compound  space group  system  functional  remark  result
3C-carborundum  -  interstitial W  G₀W₀@r²SCAN + r²SCAN relaxation energies  a lower state may be missing; spin-orbit coupling matters here, and is left out; less sure for a partly filled d or f shell; an unsure finite-size correction; not converged with the cell's size; not checked against measurements  charge-state transition level (3+/4+) referenced to the VBM 0.33 eV
tetragonal lead(II) titanate  -  interstitial Ru  G₀W₀@r²SCAN + r²SCAN relaxation energies  a lower state may be missing; less sure for a partly filled d or f shell; the host's gap is unsure; not converged with the cell's size; not checked against measurements  charge-state transition level (+/2+) referenced to the VBM 1.49 eV; charge-state transition level (0/+) referenced to the VBM 1.70 eV
B-ditantalum pentoxide  -  Al substitutional on Ta  r²SCAN with HSE06 band edges  the host's gap is unsure; the carriers probably lie mostly on the host's atoms  charge-state transition level (-/0) referenced to the VBM 0.90 eV; charge-state transition level (-/0) under the CBM 3.84 eV; charge-state transition level (2-/-) referenced to the VBM 1.25 eV; charge-state transition level (2-/-) under the CBM 3.49 eV
hexagonal lanthanum sesquioxide  P-3m1  La vacancy paired with a F substitutional on O, minimum-energy configuration at every charge state  r2SCAN  one charge would lose its carrier to a band; not checked against measurements  charge-state transition level (4-/3-) referenced to the VBM 4.47 eV; linear pressure coefficient of ε(-3/-4) − E_VBM 19 meV/GPa; d(E_C − E_T)/dp, -3/-4 level -18 meV/GPa